DFT results

Task: estimate the HSE06 result for SrYAgIn (I-4m2).
Answer: calculated energy gap 0.00 eV